DFT results

SnF2(OH)4²⁻ ion in water solution, octahedral, spin multiplicity 1
functional: ωB97M-V/SMD//B3LYP-D4 with no outer waters
Wiberg bond index (WBI) between Sn and F: 0.41
smallest WBI between Sn and coordinated OH⁻: 0.51
Sn–OH Wiberg bond order (highest value): 0.54

SnF(OH)3²⁻ ion in water solution, disphenoidal, singlet
functional: ωB97M-V/SMD//B3LYP-D4 with no outer waters
Wiberg bond index (WBI) between Sn and F: 0.25
smallest WBI between Sn and coordinated OH⁻: 0.45
Sn–OH Wiberg bond order (highest value): 0.53